hybrid DFT (HSE06) run on Sc₄Pt₂Zn in R3̄m finished: density of states within about 0.4 eV of the Fermi level = 0.523 states/eV per atom
hybrid DFT (HSE06) run on LiYCu₂P₂ in P3̄m1 finished: density of states within about 0.2 eV of the Fermi level = 0.035 states/eV per atom
hybrid DFT (HSE06) run on K2Mn3S4 in P2/c, neutral Mn vacancy (site 2 of 2), 36-atom cell, from the pure elements (remark: not the ground state; doubtful: it includes the strain energy of another functional's geometry) finished: formation energy = 3.72 eV
BEEF-vdW run on TiPt₂Zn₂ in C2/m finished: density of states within about 0.2 eV of the Fermi level = 0.591 states/eV per atom
r2SCAN+SOC run on InAl₂NP₂ in I4̄m2, (1 0 0)-oriented surface, 5.6 Å slab finished: electron affinity = 4.41 eV
DFT (r2SCAN) run on Ag₂SiAs₂ in I4̄2d, (1 1 0)-oriented surface, 9.6 Å slab finished: ionization energy = 5.22 eV
hybrid DFT (HSE06) run on FeCoPt₄Ni₂ in I4/mmm finished: theoretical band gap = 0.00 eV
rVV10 run on La₂Te₅ in P2₁/m, substitutional Cl impurity at the Te site (ClTe) (site 5 of 5), 1/20 substitution (remark: doubtful: it relaxed to a cell whose proportions differ from the given one's by over 8%) finished: density of states within about 0.4 eV of the Fermi level = 0.306 states/eV per atom
TASK run on Sr₂PtH₆ in Cmce, (1 1 0)-oriented surface, 5.1 Å slab finished: theoretical band gap = 3.72 eV
DFT (r2SCAN) run on KAuC2 in P4/mmm, Ag substituting for Au, 1 in 8 finished: substitution energy = 0.77 eV
hybrid DFT (HSE06) run on K₂LiGaAs₂ in Cmce, (1 1 0)-oriented surface, 14.4 Å slab finished: theoretical smallest direct gap = 1.573 eV
WC run on Ti₅Co in P6₃/mmc finished: density of states within about 0.4 eV of the Fermi level = 1.216 states/eV per atom